DFT results

| compound | symmetry | functional | polycrystalline transverse sound velocity [km/s] | Debye temperature ΘD from the average sound velocity [K] |
|---|---|---|---|---|
| ordered AlP0.5As0.25Sb0.25 | #111 | DFT (r2SCAN) | 3.666 | 425.6 |
| Cu2CdSiS2Te2 | C2 | DFT (PBEsol) | 2.200 | 259.8 |
| ordered Sc2P0.5As0.5Bi | #10 | DFT (PBEsol) | 2.300 | 272.2 |
| Al2TaTi | #47 | DFT (PBEsol) | 3.119 | 410.5 |
| Ni3Mo3AlTi5 | #35 | DFT (PBEsol) | 2.712 | 376.4 |
| Al2InNP2 | #44 | DFT (PBEsol) | 3.622 | 457.5 |
| Pd5FePt2 | #139 | EAM (force field) | 2.154 | 298.5 |
| W2Cr3V | #38 | SevenNet-0 (machine-learned potential) | 1.174 | 167.8 |
| ordered In0.5Al0.5S | #15 | DFT (PBEsol) | 1.741 | 202.7 |
| Al3Ru4Ge | #229 | PET-OMAD-S (machine-learned potential) | 3.443 | 484.5 |
| LiInSSe | I212121 | DFT (r2SCAN) | 2.051 | 235.0 |
| BiLi2SbO4 | #10 | DFT (PBEsol) | 1.677 | 240.7 |